DFT results

Calculations on CoFe4 (No. 166) (under biaxial strain of -3.6% in the (0001) plane) with rSCAN (remark: doubtful) yield an electronic density of states near the Fermi level (within about 0.2 eV) of 1.470 states/eV per atom.